First-principles data

r²SCAN+U+rVV10 shifted to the HSE06 gap run on Tl2VBr4F2 in I4/mmm finished: long-wavelength refractive index = 2.15, ε_∞ = 4.61, 589 nm refractive index = 2.29, optical anisotropy Δn in the long-wavelength limit = 0.094, birefringence at a wavelength of 589 nm = 0.138, direct absorption edge (α = 1 μm⁻¹) = 2.27 eV
r²SCAN shifted to the HSE06 gap run on Dy6TeO12 in R-3 finished: long-wavelength refractive index = 1.92, ε_∞ = 3.70, 589 nm refractive index = 1.95, optical anisotropy Δn in the long-wavelength limit = 0.021, birefringence at a wavelength of 589 nm = 0.021, Abbe number = 46
r²SCAN shifted to the HSE06 gap run on KHoW2O8 in C2/c finished: long-wavelength refractive index = 2.06, ε_∞ = 4.23, 589 nm refractive index = 2.11, optical anisotropy Δn in the long-wavelength limit = 0.048, birefringence at a wavelength of 589 nm = 0.051, Abbe number = 31
r²SCAN+rVV10 shifted to the HSE06 gap run on Cs₂Gd₂TeS₃ in P3m1 finished: long-wavelength refractive index = 2.34, ε_∞ = 5.46, 589 nm refractive index = 2.57, optical anisotropy Δn in the long-wavelength limit = 0.094, birefringence at a wavelength of 589 nm = 0.229, direct absorption edge (α = 1 μm⁻¹) = 2.41 eV
r²SCAN+U shifted to the HSE06 gap run on In₂UBr₄Cl₂ in C2/m finished: long-wavelength refractive index = 1.96, ε_∞ = 3.83, 589 nm refractive index = 2.03, optical anisotropy Δn in the long-wavelength limit = 0.054, birefringence at a wavelength of 589 nm = 0.062, Abbe number = 17
r²SCAN+U shifted to the HSE06 gap run on Fe6O5F7 in C2 finished: long-wavelength refractive index = 2.01, ε_∞ = 4.04, 589 nm refractive index = 2.08, optical anisotropy Δn in the long-wavelength limit = 0.254, birefringence at a wavelength of 589 nm = 0.294, direct absorption edge (α = 1 μm⁻¹) = 1.66 eV
r²SCAN+U shifted to the HSE06 gap run on LiNiF4 in P21/c finished: long-wavelength refractive index = 1.73, ε_∞ = 2.98, 589 nm refractive index = 1.80, optical anisotropy Δn in the long-wavelength limit = 0.100, birefringence at a wavelength of 589 nm = 0.102, Abbe number = 10
r²SCAN+rVV10 shifted to the HSE06 gap run on ZnB2C8N8 in P-3m1 finished: long-wavelength refractive index = 1.62, ε_∞ = 2.62, 589 nm refractive index = 1.64, optical anisotropy Δn in the long-wavelength limit = 0.014, birefringence at a wavelength of 589 nm = 0.015, Abbe number = 51
r²SCAN+rVV10 shifted to the HSE06 gap run on Cs2Br5Cl12 in C2/m finished: long-wavelength refractive index = 2.65, ε_∞ = 7.04, 589 nm refractive index = 2.14, optical anisotropy Δn in the long-wavelength limit = 0.752, birefringence at a wavelength of 589 nm = 0.287, direct absorption edge (α = 1 μm⁻¹) = 0.68 eV
r²SCAN+rVV10 shifted to the HSE06 gap run on WMoTe2Se2 in P-6m2 finished: long-wavelength refractive index = 3.81, ε_∞ = 14.5, 589 nm refractive index = 4.49, optical anisotropy Δn in the long-wavelength limit = 0.778, birefringence at a wavelength of 589 nm = 1.016, direct absorption edge (α = 1 μm⁻¹) = 1.47 eV
r²SCAN+rVV10 shifted to the HSE06 gap run on AlPoBr in P21/c finished: long-wavelength refractive index = 2.37, ε_∞ = 5.64, 589 nm refractive index = 2.55, optical anisotropy Δn in the long-wavelength limit = 0.174, birefringence at a wavelength of 589 nm = 0.260, Abbe number = 10
r²SCAN+rVV10 shifted to the HSE06 gap run on C₁₀H₂₃N₂O₂PS₂ in P1̄ finished: long-wavelength refractive index = 1.63, ε_∞ = 2.65, 589 nm refractive index = 1.65, optical anisotropy Δn in the long-wavelength limit = 0.111, birefringence at a wavelength of 589 nm = 0.127, Abbe number = 36
r²SCAN+rVV10 shifted to the HSE06 gap run on RbAg₅Cl₈ in P1̄ finished: long-wavelength refractive index = 4.35, ε_∞ = 18.9, 589 nm refractive index = 1.21, optical anisotropy Δn in the long-wavelength limit = 2.806, birefringence at a wavelength of 589 nm = 1.230, direct absorption edge (α = 1 μm⁻¹) = 0.57 eV
r²SCAN shifted to the HSE06 gap run on Li₄TaN₃ in Ibca finished: long-wavelength refractive index = 2.22, ε_∞ = 4.93, 589 nm refractive index = 2.30, optical anisotropy Δn in the long-wavelength limit = 0.119, birefringence at a wavelength of 589 nm = 0.134, Abbe number = 21
r²SCAN+U shifted to the HSE06 gap run on ferrobustamite (Ca₅FeSi₆O₁₈) finished: long-wavelength refractive index = 1.66, ε_∞ = 2.76, 589 nm refractive index = 1.68, optical anisotropy Δn in the long-wavelength limit = 0.013, birefringence at a wavelength of 589 nm = 0.013, Abbe number = 59
r²SCAN+U shifted to the HSE06 gap run on CuCrV₄O₁₂ in C2 finished: long-wavelength refractive index = 2.52, ε_∞ = 6.36, 589 nm refractive index = 2.41, optical anisotropy Δn in the long-wavelength limit = 0.361, birefringence at a wavelength of 589 nm = 0.759, direct absorption edge (α = 1 μm⁻¹) = 1.50 eV
r²SCAN shifted to the HSE06 gap run on CsAgTcF₆ in P3̄1c finished: long-wavelength refractive index = 1.50, ε_∞ = 2.24, 589 nm refractive index = 1.51, optical anisotropy Δn in the long-wavelength limit = 0.023, birefringence at a wavelength of 589 nm = 0.027, Abbe number = 50
r²SCAN+rVV10 shifted to the HSE06 gap run on C₁₄H₇F₄NO in P1̄ finished: long-wavelength refractive index = 1.95, ε_∞ = 3.79, 589 nm refractive index = 2.10, optical anisotropy Δn in the long-wavelength limit = 0.835, birefringence at a wavelength of 589 nm = 1.068, Abbe number = 5.3
r²SCAN shifted to the HSE06 gap run on Ba₃Ti₄Nb₄O₂₁ in C2/c finished: long-wavelength refractive index = 2.23, ε_∞ = 4.96, 589 nm refractive index = 2.31, optical anisotropy Δn in the long-wavelength limit = 0.024, birefringence at a wavelength of 589 nm = 0.025, Abbe number = 20
r²SCAN shifted to the HSE06 gap run on NaNpW₂O₈ in I4̄ finished: long-wavelength refractive index = 2.11, ε_∞ = 4.46, 589 nm refractive index = 2.26, optical anisotropy Δn in the long-wavelength limit = 0.070, birefringence at a wavelength of 589 nm = 0.120, direct absorption edge (α = 1 μm⁻¹) = 2.49 eV
r²SCAN+U+rVV10 shifted to the HSE06 gap run on KLiFe₂Br₈ in P3̄ finished: long-wavelength refractive index = 1.94, ε_∞ = 3.76, 589 nm refractive index = 2.06, optical anisotropy Δn in the long-wavelength limit = 0.013, birefringence at a wavelength of 589 nm = 0.014, Abbe number = 7.9
r²SCAN+rVV10 shifted to the HSE06 gap run on C8H13Br2NO4 in P21 finished: long-wavelength refractive index = 1.67, ε_∞ = 2.80, 589 nm refractive index = 1.70, optical anisotropy Δn in the long-wavelength limit = 0.119, birefringence at a wavelength of 589 nm = 0.129, Abbe number = 45
r²SCAN shifted to the HSE06 gap run on KBaGaF6 in P312 finished: long-wavelength refractive index = 1.42, ε_∞ = 2.01, 589 nm refractive index = 1.42, optical anisotropy Δn in the long-wavelength limit = 0.008, birefringence at a wavelength of 589 nm = 0.008, Abbe number = 96
r²SCAN+rVV10 shifted to the HSE06 gap run on BaSrZnAs2 in Cmc21 finished: long-wavelength refractive index = 3.05, ε_∞ = 9.30, 589 nm refractive index = 3.60, optical anisotropy Δn in the long-wavelength limit = 0.031, birefringence at a wavelength of 589 nm = 0.153, direct absorption edge (α = 1 μm⁻¹) = 1.34 eV